Computed values

## SnGe in #166, (11$\bar{2}$0) face, slab thickness 4.3 Å, H-passivated
DFT (PBEsol) results
E$_{vac}$ − E$_{VBM}$: 4.94 eV

## Pt$_{2}$Ga$_{3}$ in #164
DFT (PBEsol) results
N(E) within ~0.4 eV of E$_{F}$: 0.220 states/eV per atom

## In$_{2}$Al$_{5}$ in #166, (11$\bar{2}$0) face, 4.6 Å thin film
DFT (PBE) results
computed VBM–CBM gap: 0.00 eV

## ZrTiPt$_{2}$Si$_{4}$ in #6, neutral vacant Si site (site 1 of 4), pure-element reservoirs, 32-atom supercell
MACE-MPA-0 (machine-learned potential) results
E$_{form}$: 0.33 eV

## MoGe in P6/mmm, (10-10) surface, 15.6 Å film
DFT (PBE) results
surface energy per unit area: 1.71 J m⁻²

## ScInN$_{2}$ in #123
DFT (PBEsol) results
formation energy from the elements: -0.91 eV atom⁻¹

## Ga4Sb2AsP in P-42m
DFT (PBE) results
average volume per atom: 26.0 Å³/atom

## Ca$_{6}$SnGeO$_{2}$ in #225
HSE03 results
computed largest E$_{g}$ near the Fermi energy: 0.289 eV
computed HOMO-LUMO gap: 0.289 eV